Computed values

crystal	symmetry	system	functional	remark	⁷⁵As isotropic hyperfine coupling constant a_iso [MHz]	⁷⁵As anisotropic HFCC (A∥ − A_iso)/2 [MHz]
zinc-blende GaAs	F-43m	Ga on As's site next to N on As's site, charge -1, spin 1/2, about C1 symmetry, nucleus: As with 4 Ga at 2.44 to 2.59 Å, 3.81 Å from the atom with the most spin	PBEsol on HSE06 geometries	the isotropic part lacks core polarization; in a test radical the isotropic part was over 25% off the all-electron value	53.3	14.9